clean (100)-oriented TiN surface, reaction SiMe3Cl → SiC3H9* + Cl* (SiMe3Cl = chlorotrimethylsilane), in-plane cell area 1.16 nm²; r2SCAN+rVV10 (remark: its electronic state is in doubt); d_TS(Si–N) of the bond formed in the reaction: 2.41 Å; d_TS(Si–Cl) of the bond cleaved in the reaction: 2.32 Å; lower limit of the transition-state imaginary frequency: 197 cm^-1
hydrogen-passivated Si0.5Ge0.5(100)-(2×1) surface with a single H on every dimer atom, reaction Si-H* + SiMe3(NMe2) → Si-NMe2* + SiHMe3 (SiMe3(NMe2) = (dimethylamino)trimethylsilane), in-plane cell area 1.22 nm²; r2SCAN+rVV10 (remark: one random arrangement of the alloy); d_TS(Si–N) of the bond formed in the reaction: 1.91 Å; d_TS(Si–H) of the bond formed in the reaction: 1.76 Å; d_TS(Si–H) of the bond cleaved in the reaction: 1.71 Å; lower limit of the transition-state imaginary frequency: 93 cm^-1